DFT results

a-HfO2/a-Al2O3 stack, Hf atom (bonded to 1 H at 1.90 Å and 7 O at 2.00 to 2.73 Å; bonded to the added H; 1.1 Å into the amorphous HfO2 from the interface) at interstitial H (charge -1; 0.2 Å into the amorphous HfO2 from the interface) in a stack; HSE06 ΔSCF (remark: atoms' shifts narrowly missed their lab check; one small model of the interface; includes a wider rearrangement of the stack; the frozen core made Hf's shifts 21% too large in test molecules); Hf 4f core-level shift with respect to the mean binding energy in the interior of a-HfO2 without the defect: -0.20 eV
monoclinic HfO2(001)/amorphous SiO2 stack, Hf atom (bonded to 1 H at 1.99 Å and 7 O at 2.07 to 2.39 Å; bonded to the added H; 4.2 Å into the monoclinic HfO2 from the interface) at interstitial H (charge -1; 4.5 Å into the monoclinic HfO2 from the interface) in a stack; PBEsol ΔSCF on HSE06 geometries (remark: atoms' shifts narrowly missed their lab check; one small model of the interface; the frozen core made Hf's shifts 21% too large in test molecules); Hf 4f XPS peak shift on the binding-energy scale, measured from the mean position inside the defect-free monoclinic-phase HfO2: -0.44 eV; Hf 4f core-level shift in the initial-state approximation, referenced to the average over interior sites of defect-free m-HfO2: -0.33 eV; final-state (screening) contribution to the Hf 4f binding-energy shift with respect to the mean peak position inside the monoclinic HfO2 without the defect: -0.11 eV
orthorhombic-phase (100) Hf0.5Zr0.5O2 on top of a-SiO2, Hf atom (bonded to 6 O at 1.95 to 2.32 Å; 2.7 Å from the defect's centre; 1.3 Å into the orthorhombic Hf0.5Zr0.5O2 from the interface) at an O vacancy (charge +2; 3.0 Å into the orthorhombic Hf0.5Zr0.5O2 from the interface) in a stack; PBEsol ΔSCF on HSE06 geometries (remark: atoms' shifts narrowly missed their lab check; one small model of the interface; the alloy is an ordered stand-in; the frozen core made Hf's shifts 21% too large in test molecules); chemical shift of the Hf 4f line relative to its mean in defect-free orthorhombic Hf0.5Zr0.5O2: 0.16 eV; initial-state (ground-state) contribution to the Hf 4f CLS vs. the mean line in pristine orthorhombic Hf0.5Zr0.5O2: -0.01 eV; Hf 4f ΔBE, final-state part (ref. mean line inside defect-free o-Hf0.5Zr0.5O2): 0.17 eV